First-principles data

According to r²SCAN, an Ag_i center in zirconium orthosilicate (space group I41/amd) (remark: this charge state isn't settled) has a Bader charge of the Ag atom (defect charge -2) of -0.33 e.
According to r²SCAN, an Ag_i center in YAG (yttrium aluminum garnet) (space group Ia-3d) has a Bader charge of the Ag atom (defect charge +3) of 1.11 e, a Bader charge of the Ag atom (defect charge +2) of 0.79 e and a Bader charge of the Ag atom (defect charge +1) of 0.43 e.
According to r²SCAN, an Ag_Ga center in ordered Ga0.875Al0.125As (space group F-43m) (ordered alloy, 24g site, 4 As neighbours at a mean 2.46 Å) has a Bader charge of the Ag atom (defect charge 0) of 0.10 e, a Bader charge of the Ag atom (defect charge -1) of 0.08 e and a Bader charge of the Ag atom (defect charge -2) of 0.05 e.
According to r²SCAN, an Ag_Nb center in rhombohedral LN (space group R3c) has a Bader charge of the Ag atom (defect charge -4) of 0.78 e.
According to r²SCAN, an Ag_i center in PZT 50/50 (space group R3m) (remark: this charge state isn't settled) has a Bader charge of the Ag atom (defect charge +6) of 1.07 e, a Bader charge of the Ag atom (defect charge +5) of 1.06 e, a Bader charge of the Ag atom (defect charge +3) of 1.03 e, a Bader charge of the Ag atom (defect charge +2) of 0.75 e, a Bader charge of the Ag atom (defect charge +1) of 0.46 e and a Bader charge of the Ag atom (defect charge -1) of -0.07 e.
According to r²SCAN, an Ag_Pb center in tetragonal PTO (space group P4mm) has a Bader charge of the Ag atom (defect charge +1) of 1.15 e and a Bader charge of the Ag atom (defect charge -1) of 0.70 e.